optB86b-vdW on r2SCAN geometries run on Al (#225), Ga solute (remark: the same calculation in r2SCAN missed its lab check on differences between solutes) finished: equilibrium E_a for diffusion via vacancies, from the ground-state site = 1.02 eV
PBEsol on r2SCAN geometries run on W (#223), Si solute (remark: the same calculation in r2SCAN missed its lab check on differences between solutes) finished: equilibrium E_a for diffusion via vacancies, from the ground-state site = 6.08 eV